Simulation summary

tetragonal yttrium orthoniobate was studied in MACE-MPA-0+D3(BJ) (machine-learned potential), where its E_form equals -3.31 eV per atom.
Within vdW-DF, Co2LiSi (Fm-3m) (on the lattice of Co2FeSi) is found to have a magnetic moment per atom of 0.00 μB per atom.